DFT results

Calculations on a Sb atom occupying a Te lattice site (site 3 of 3) in Cu2SiTe3 (space group Cc) (sublattice concentration 1/18) with GGA-PBEsol yield a ΔE_sub of 0.76 eV.

With r²SCAN+rVV10, we obtain for CsPbBr3 (space group R-3c) a theoretical largest energy gap near the Fermi level of 2.268 eV and a theoretical energy gap between occupied and unoccupied states of 2.268 eV.

With GGA-PBEsol, we obtain for ordered Hg0.5Zn0.5S (space group I-42d) an a of 5.641 Å, a lattice parameter c of 11.11 Å, a mass density of 6.205 g/cc, a ⟨d_NN⟩ of 2.380 Å and an average nearest-neighbor distance around Hg (CN = 4) of 2.544 Å.

Calculations on the (110) surface of RuNi3Al4 (space group P4/mmm) (t_film = 4.2 Å) with HSE yield a theoretical band gap E_g of 0.00 eV.

Calculations on the (110) surface of NbReS2Te2 (space group Imm2) (t_film = 10.2 Å) with GGA-PBEsol yield a density of states within about 0.2 eV of the Fermi energy of 0.460 states/eV per atom.

With SOGGA, we obtain for a Si atom occupying a B lattice site (site 2 of 2) in InGa2B2As5 (space group R3m) (sublattice concentration 1/8) (remark: doubtful: it includes the strain energy of another functional's geometry) a ΔE_sub of -0.64 eV.

With HSE, we obtain for the (11-20) surface of α-Ga2O3 (space group R-3c) (5.0 Å film) an E_vac − E_CBM of 4.69 eV. Measurements on Ga2O3 (β) find an electron affinity of 4 eV (bulk).

With optPBE-vdW, we obtain for the neutral B interstitial in PdCu4 (space group C2/m) (30-site supercell) a density of states within about 0.4 eV of the Fermi energy of 0.320 states/eV per atom.

Calculations on a C atom occupying a N lattice site (site 4 of 6) in AlB2N3 (space group Pm) (sublattice concentration 1/36) with rev-vdW-DF2 (remark: doubtful: it includes the strain energy of another functional's geometry) yield a ΔE_sub of 3.75 eV.

With GGA-PBEsol, we obtain for ordered Rb0.75K0.25Na0.5Li0.5Te (space group Fmm2) a CBM effective mass of 0.22 m_e.

With r²SCAN, we obtain for Rb2PoCl6 (space group I4/m) a volume per atom of 31.4 Å^3/atom.

Calculations on an Al atom occupying a Cd lattice site in ordered Mg0.5Cd0.25Zn0.25Se (space group P3m1) (sublattice concentration 1/4) with GGA-PBEsol yield a ΔE_sub of 0.50 eV.